1. amorphous Ga-Zn-O with Ga:Zn = 1:1, O atom (bonded to 3 Ga; 2.64 Å from the defect) at interstitial H (charge -1; as H on metal; nearest metals Ga at 1.5 Å, Zn at 2.1 Å, Ga at 2.7 Å, Zn at 2.9 Å and Ga at 3.1 Å): r2SCAN (remark: not checked against measurements; a learned potential made the glass; usually not the lowest form at this charge; includes a lasting rearrangement of the glass; without the cell's charged background, about 0.2 eV higher per unit of positive charge; with the core hole its sign may differ) initial-state oxygen 1s core-electron binding energy minus its mean value in the film without defects -0.18 eV, O 1s binding energy shift without final-state effects, relative to the same atom in the absence of the defect -0.50 eV
2. amorphous In-Ga-O with In:Ga = 1:1, O atom (bonded to 1 In and 2 Ga; 2.97 Å from the defect) at an O vacancy holding one H (charge +1; as H on metal; the missing O was bonded to 1 In and 2 Ga; nearest metals Ga at 1.6 Å, In at 2.1 Å, Ga at 2.1 Å, In at 3.5 Å and Ga at 3.7 Å): r2SCAN (remark: not checked against measurements; a learned potential made the glass; without the cell's charged background, about 0.2 eV higher per unit of positive charge; with the core hole its sign may differ) initial-state oxygen 1s core-electron binding energy minus its mean value in the film without defects 0.49 eV, O 1s binding energy shift without final-state effects, relative to the same atom in the absence of the defect 0.33 eV
3. amorphous In-Ga-O with In:Ga = 2:1, O atom (bonded to 3 In and 1 Ga; 3.20 Å from the defect) at an O vacancy holding one H (charge +1; as H on metal; the missing O was bonded to 2 In and 1 Ga; nearest metals In at 1.9 Å, Ga at 2.0 Å, In at 2.5 Å, In at 3.4 Å and In at 3.4 Å): r2SCAN (remark: not checked against measurements; a learned potential made the glass; without the cell's charged background, about 0.2 eV higher per unit of positive charge; with the core hole its sign may differ) initial-state oxygen 1s core-electron binding energy minus its mean value in the film without defects 0.34 eV, O 1s binding energy shift without final-state effects, relative to the same atom in the absence of the defect 0.20 eV
4. amorphous Ga-Zn-O with Ga:Zn = 5:1, O atom (neighbours Ga at 1.86 Å (which has 4 O), Ga at 1.89 Å (4 O), Zn at 1.99 Å (4 O); 2.47 Å from the defect) at an O vacancy (charge +2; the missing O was bonded to 2 Ga and 1 Zn; nearest metals Zn at 2.1 Å, Ga at 2.4 Å, Ga at 2.6 Å, Ga at 2.9 Å and Ga at 3.2 Å): r2SCAN (remark: not checked against measurements; a learned potential made the glass; without the cell's charged background, about 0.2 eV higher per unit of positive charge; with the core hole its sign may differ) initial-state oxygen 1s core-electron binding energy minus its mean value in the film without defects 0.56 eV, O 1s binding energy shift without final-state effects, relative to the same atom in the absence of the defect 0.55 eV
5. amorphous Ga-Zn-O with Ga:Zn = 2:1, O atom (bonded to 2 Ga and 1 Zn; 3.01 Å from the defect) at an O vacancy (charge +2; the missing O was bonded to 2 Ga and 1 Zn; nearest metals Zn at 1.9 Å, Ga at 1.9 Å, Ga at 3.0 Å, Zn at 3.3 Å and Ga at 3.5 Å): r2SCAN (remark: not checked against measurements; a learned potential made the glass; without the cell's charged background, about 0.2 eV higher per unit of positive charge; with the core hole its sign may differ) initial-state oxygen 1s core-electron binding energy minus its mean value in the film without defects -0.27 eV, O 1s binding energy shift without final-state effects, relative to the same atom in the absence of the defect -0.12 eV
6. amorphous In-Ga-Zn-O (In:Ga:Zn = 2:1:1), O atom (bonded to 2 In and 2 Ga; 3.24 Å from the defect) at an O vacancy holding one H (charge -1; as H on metal; the missing O was bonded to 1 In, 2 Ga and 1 Zn; nearest metals Ga at 1.6 Å, Ga at 1.6 Å, Zn at 2.1 Å, In at 2.1 Å and In at 3.7 Å): r2SCAN (remark: not checked against measurements; a learned potential made the glass; it may ionize in a larger cell; metals trap two of the electrons, and in HSE06 such forms are almost never as stable as charge +1; without the cell's charged background, about 0.2 eV higher per unit of positive charge; with the core hole its sign may differ) initial-state oxygen 1s core-electron binding energy minus its mean value in the film without defects 0.26 eV, O 1s binding energy shift without final-state effects, relative to the same atom in the absence of the defect -0.16 eV
7. amorphous Ga-Zn-O with Ga:Zn = 1:2, O atom (bonded to 1 Ga and 3 Zn; 3.37 Å from the defect) at an O vacancy holding one H (charge +1; as H on metal; the missing O was bonded to 2 Ga and 1 Zn; nearest metals Zn at 1.9 Å, Ga at 2.0 Å, Ga at 2.4 Å, Zn at 3.2 Å and Ga at 3.3 Å): r2SCAN (remark: not checked against measurements; a learned potential made the glass; without the cell's charged background, about 0.2 eV higher per unit of positive charge; with the core hole its sign may differ) initial-state oxygen 1s core-electron binding energy minus its mean value in the film without defects 0.40 eV, O 1s binding energy shift without final-state effects, relative to the same atom in the absence of the defect 0.15 eV
8. amorphous In-Ga-Zn-O (In:Ga:Zn = 1:1:2), O atom (bonded to 2 In and 1 Ga; 3.90 Å from the defect) at an O vacancy holding one H (charge +1; as H on metal; the missing O was bonded to 1 Ga and 2 Zn; nearest metals Ga at 1.9 Å, Zn at 1.9 Å, Zn at 2.5 Å, Ga at 3.3 Å and Zn at 3.4 Å): r2SCAN (remark: not checked against measurements; a learned potential made the glass; without the cell's charged background, about 0.2 eV higher per unit of positive charge; with the core hole its sign may differ) initial-state oxygen 1s core-electron binding energy minus its mean value in the film without defects -0.07 eV, O 1s binding energy shift without final-state effects, relative to the same atom in the absence of the defect 0.04 eV
9. a-InGaZnO4 obtained at a quenching rate of 3 K ps⁻¹, O atom (bonded to 1 In, 2 Ga and 1 Zn; 2.64 Å from the defect) at an O vacancy with one H 3.4 Å away (charge -1; as H on metal; the missing O was bonded to 2 Ga and 2 Zn; the metals nearest to the vacant site are Zn at 1.3 Å, Zn at 1.6 Å, Ga at 2.3 Å, In at 2.8 Å and Ga at 3.2 Å): r2SCAN (remark: not checked against measurements; a learned potential made the glass; it may ionize in a larger cell; metals trap two of the electrons, and in HSE06 such forms are almost never as stable as charge +1; without the cell's charged background, about 0.2 eV higher per unit of positive charge; with the core hole its sign may differ) initial-state oxygen 1s core-electron binding energy minus its mean value in the film without defects 0.40 eV, O 1s binding energy shift without final-state effects, relative to the same atom in the absence of the defect 0.25 eV
10. am-Ga2O3, O atom (bonded to 3 Ga; 3.25 Å from the defect) at interstitial H (charge -1; as a hydroxyl; nearest metals Ga at 2.5 Å, Ga at 2.5 Å, Ga at 2.8 Å, Ga at 2.9 Å and Ga at 3.1 Å): r2SCAN (remark: not checked against measurements; a learned potential made the glass; metals trap two of the electrons; without the cell's charged background, about 0.2 eV higher per unit of positive charge; with the core hole its sign may differ) initial-state oxygen 1s core-electron binding energy minus its mean value in the film without defects -0.47 eV, O 1s binding energy shift without final-state effects, relative to the same atom in the absence of the defect -0.13 eV
11. amorphous In-Ga-Zn-O (In:Ga:Zn = 1:3:2), O atom (bonded to 1 In and 2 Ga; 2.81 Å from the defect) at interstitial H (charge +1; as a hydroxyl; nearest metals Ga at 2.4 Å, In at 2.5 Å, In at 2.5 Å, Zn at 2.7 Å and Ga at 2.9 Å): r2SCAN (remark: not checked against measurements; a learned potential made the glass; without the cell's charged background, about 0.2 eV higher per unit of positive charge; with the core hole its sign may differ) initial-state oxygen 1s core-electron binding energy minus its mean value in the film without defects 0.09 eV, O 1s binding energy shift without final-state effects, relative to the same atom in the absence of the defect -0.02 eV
12. amorphous In-Zn-O with In:Zn = 2:1, O atom (neighbours Zn at 1.92 Å (which has 4 O), In at 2.07 Å (6 O), In at 2.09 Å (5 O)), defect-free, melt-quenched sample 4: r2SCAN (remark: not checked against measurements; a learned potential made the glass) initial-state oxygen 1s core-electron binding energy minus its mean value in the film without defects -0.66 eV
13. amorphous In-Ga oxide (In:Ga = 3:1), O atom (bonded to 4 In; 2.60 Å from the defect) at interstitial H (charge -1; as H on metal; nearest metals In at 1.9 Å, In at 1.9 Å, In at 2.4 Å, In at 3.1 Å and In at 3.2 Å): r2SCAN (remark: not checked against measurements; a learned potential made the glass; usually not the lowest form at this charge; without the cell's charged background, about 0.2 eV higher per unit of positive charge; with the core hole its sign may differ) initial-state oxygen 1s core-electron binding energy minus its mean value in the film without defects -0.32 eV, O 1s binding energy shift without final-state effects, relative to the same atom in the absence of the defect -0.15 eV
14. amorphous In-Ga-O with In:Ga = 1:5, O atom (bonded to 2 In and 2 Ga; 3.84 Å from the defect) at an O vacancy holding two H (charge +2; as one H on metal and a hydroxyl; the missing O was bonded to 3 Ga; nearest metals Ga at 1.9 Å, Ga at 1.9 Å, Ga at 3.1 Å, Ga at 3.8 Å and Ga at 3.9 Å): r2SCAN (remark: not checked against measurements; a learned potential made the glass; without the cell's charged background, about 0.2 eV higher per unit of positive charge; with the core hole its sign may differ) initial-state oxygen 1s core-electron binding energy minus its mean value in the film without defects 0.47 eV, O 1s binding energy shift without final-state effects, relative to the same atom in the absence of the defect 0.27 eV
15. amorphous In-Ga-Zn oxide (In:Ga:Zn = 1:2:1), O atom (bonded to 2 Ga and 1 Zn; 3.15 Å from the defect) at an O vacancy (charge 0; the missing O was bonded to 1 In, 1 Ga and 1 Zn; nearest metals Ga at 1.7 Å, Zn at 1.7 Å, In at 2.9 Å, Ga at 3.1 Å and Ga at 3.2 Å): r2SCAN (remark: not checked against measurements; a learned potential made the glass; includes a lasting rearrangement of the glass; with the core hole its sign may differ) initial-state oxygen 1s core-electron binding energy minus its mean value in the film without defects 0.18 eV, O 1s binding energy shift without final-state effects, relative to the same atom in the absence of the defect 0.04 eV
16. amorphous In-Zn-O with In:Zn = 1:2, O atom (bonded to 1 In and 3 Zn; 3.16 Å from the defect) at an O vacancy (charge +2; the missing O was bonded to 1 In and 3 Zn; nearest metals Zn at 2.5 Å, In at 2.8 Å, Zn at 2.9 Å, Zn at 3.0 Å and Zn at 3.1 Å): r2SCAN (remark: not checked against measurements; a learned potential made the glass; without the cell's charged background, about 0.2 eV higher per unit of positive charge; with the core hole its sign may differ) initial-state oxygen 1s core-electron binding energy minus its mean value in the film without defects 0.46 eV, O 1s binding energy shift without final-state effects, relative to the same atom in the absence of the defect 0.26 eV
17. amorphous In-Ga-Zn-O (In:Ga:Zn = 10:1:1), O atom (bonded to 3 In and 1 Zn; to 4 In without the defect; 3.87 Å from the defect) at interstitial H (charge +1; as a hydroxyl; nearest metals Zn at 2.5 Å, In at 2.8 Å, In at 2.9 Å, In at 2.9 Å and In at 3.0 Å): r2SCAN (remark: not checked against measurements; a learned potential made the glass; without the cell's charged background, about 0.2 eV higher per unit of positive charge; with the core hole its sign may differ) initial-state oxygen 1s core-electron binding energy minus its mean value in the film without defects 0.07 eV, O 1s binding energy shift without final-state effects, relative to the same atom in the absence of the defect 0.09 eV
18. amorphous In-Ga-Zn-O (In:Ga:Zn = 3:1:1), O atom (bonded to 3 In and 1 Ga; to 2 In and 1 Ga without the defect; 2.64 Å from the defect) at interstitial H (charge -1; as H on metal; nearest metals In at 1.9 Å, In at 2.0 Å, Zn at 2.7 Å, Ga at 2.9 Å and In at 3.4 Å): r2SCAN (remark: not checked against measurements; a learned potential made the glass; usually not the lowest form at this charge; without the cell's charged background, about 0.2 eV higher per unit of positive charge; with the core hole its sign may differ) initial-state oxygen 1s core-electron binding energy minus its mean value in the film without defects -0.06 eV, O 1s binding energy shift without final-state effects, relative to the same atom in the absence of the defect 0.13 eV
19. amorphous In-Ga-O with In:Ga = 1:2, O atom (neighbours Ga at 1.78 Å (which has 4 O), In at 1.97 Å (4 O); 2.92 Å from the defect) at an O vacancy (charge 0; the missing O was bonded to 2 In and 1 Ga; nearest metals In at 1.8 Å, Ga at 1.8 Å, In at 2.5 Å, Ga at 3.6 Å and Ga at 3.6 Å): r2SCAN (remark: not checked against measurements; a learned potential made the glass; with the core hole its sign may differ) initial-state oxygen 1s core-electron binding energy minus its mean value in the film without defects -0.47 eV, O 1s binding energy shift without final-state effects, relative to the same atom in the absence of the defect 0.49 eV
20. amorphous In-Ga-Zn-O (In:Ga:Zn = 3:2:1), O atom (bonded to 2 Ga and 1 Zn; 1.86 Å from the defect) at interstitial H (charge +1; as a hydroxyl; nearest metals Zn at 2.4 Å, In at 2.5 Å, Zn at 2.5 Å, Ga at 2.6 Å and Zn at 2.7 Å): r2SCAN (remark: not checked against measurements; a learned potential made the glass; without the cell's charged background, about 0.2 eV higher per unit of positive charge; with the core hole its sign may differ) initial-state oxygen 1s core-electron binding energy minus its mean value in the film without defects 0.49 eV, O 1s binding energy shift without final-state effects, relative to the same atom in the absence of the defect 0.36 eV
21. amorphous In-Ga-Zn-O (In:Ga:Zn = 1:3:6), O atom (bonded to 4 Zn; 2.89 Å from the defect) at an O vacancy with one H 3.6 Å away (charge -1; as H on metal; the missing O was bonded to 4 Zn; the metals nearest to the vacant site are Zn at 1.6 Å, In at 1.6 Å, Zn at 1.9 Å, Zn at 3.3 Å and Zn at 3.5 Å): r2SCAN (remark: not checked against measurements; a learned potential made the glass; metals trap two of the electrons, and in HSE06 such forms are almost never as stable as charge +1; without the cell's charged background, about 0.2 eV higher per unit of positive charge; with the core hole its sign may differ) initial-state oxygen 1s core-electron binding energy minus its mean value in the film without defects 0.31 eV, O 1s binding energy shift without final-state effects, relative to the same atom in the absence of the defect 0.22 eV
22. amorphous In-Zn-O with In:Zn = 5:1, O atom (bonded to 2 In and 2 Zn; 3.72 Å from the defect) at an O vacancy holding two H (charge +2; as one H on metal and a hydroxyl; the missing O was bonded to 3 In; nearest metals In at 2.0 Å, In at 2.1 Å, In at 2.3 Å, Zn at 3.4 Å and In at 3.6 Å): r2SCAN (remark: not checked against measurements; a learned potential made the glass; without the cell's charged background, about 0.2 eV higher per unit of positive charge; with the core hole its sign may differ) initial-state oxygen 1s core-electron binding energy minus its mean value in the film without defects -0.23 eV, O 1s binding energy shift without final-state effects, relative to the same atom in the absence of the defect 0.24 eV
23. amorphous In-Ga-Zn-O (In:Ga:Zn = 1:4:1), O atom (bonded to 1 In, 1 Ga and 2 Zn; 3.53 Å from the defect) at interstitial H (charge -1; as a hydroxyl; nearest metals Ga at 2.4 Å, Zn at 2.4 Å, Ga at 2.5 Å, Ga at 2.5 Å and In at 2.8 Å): r2SCAN (remark: not checked against measurements; a learned potential made the glass; metals trap two of the electrons, and in HSE06 such forms are almost never as stable as charge +1; without the cell's charged background, about 0.2 eV higher per unit of positive charge; with the core hole its sign may differ) initial-state oxygen 1s core-electron binding energy minus its mean value in the film without defects -0.21 eV, O 1s binding energy shift without final-state effects, relative to the same atom in the absence of the defect 0.16 eV
24. am-In2O3, O atom (bonded to 4 In; 2.47 Å from the defect) at interstitial H (charge -1; as H on metal; nearest metals In at 1.7 Å, In at 2.2 Å, In at 2.6 Å, In at 2.8 Å and In at 2.9 Å): r2SCAN (remark: not checked against measurements; a learned potential made the glass; usually not the lowest form at this charge; without the cell's charged background, about 0.2 eV higher per unit of positive charge; with the core hole its sign may differ) initial-state oxygen 1s core-electron binding energy minus its mean value in the film without defects -0.19 eV, O 1s binding energy shift without final-state effects, relative to the same atom in the absence of the defect -0.22 eV